First-principles data

When TiZr3N4O2 in Amm2 is calculated with DFT-LDA, the ΔH_mix relative to Zr2N2O (I4/mmm) and Ti2N2O (I4/mmm) is 24.05 meV per atom.